Simulation summary

PBE run on PbSi (F-43m) finished: crystal density = 6.293 g/cm3, average nearest-neighbor distance ⟨dNN⟩ = 2.722 Å, lattice parameter a = 6.286 Å, smallest separation between any lead atom and another atom = 2.722 Å
PBEsol run on In2TeS (P2_1/m) finished: crystal density = 5.843 g/cm3, average nearest-neighbor distance ⟨dNN⟩ = 2.750 Å, lattice parameter a = 8.011 Å, b-axis lattice constant = 6.816 Å, c lattice constant = 8.105 Å, conventional unit-cell parameter β = 90.72 °
PBE run on MgZn3Se4 (Pm-3m) finished: crystal density = 5.623 g/cm3, average nearest-neighbor distance ⟨dNN⟩ = 2.705 Å, lattice parameter a = 5.410 Å, average Se-site bond length (6 nearest neighbors) = 2.705 Å
PBE run on Ni2GeTi (Pmmn) finished: crystal density = 7.720 g/cm3, average nearest-neighbor distance ⟨dNN⟩ = 2.505 Å, lattice parameter a = 4.295 Å, b-axis lattice constant = 5.442 Å, c lattice constant = 4.378 Å, average Ti-site bond length (6 nearest neighbors) = 2.562 Å
r2SCAN run on Mg6SSe5 (R3) finished: crystal density = 3.089 g/cm3, average nearest-neighbor distance ⟨dNN⟩ = 2.525 Å, lattice parameter a = 7.256 Å, c lattice constant = 20.25 Å, average Mg-site bond length (4 nearest neighbors) = 2.555 Å
PBE run on MgHgSeTe (R3m) finished: crystal density = 5.620 g/cm3, average nearest-neighbor distance ⟨dNN⟩ = 2.719 Å, lattice parameter a = 4.493 Å, c lattice constant = 21.87 Å, average Mg-site bond length (4 nearest neighbors) = 2.712 Å
r2SCAN run on C2Si (P3m1) finished: crystal density = 3.244 g/cm3, average nearest-neighbor distance ⟨dNN⟩ = 1.720 Å, lattice parameter a = 2.930 Å, c lattice constant = 7.176 Å, average C-site bond length (4 nearest neighbors) = 1.775 Å
r2SCAN run on CaSrZrSnO6 (F-43m) finished: crystal density = 5.291 g/cm3, average nearest-neighbor distance ⟨dNN⟩ = 2.201 Å, lattice parameter a = 8.165 Å, average Ca-site bond length (12 nearest neighbors) = 2.887 Å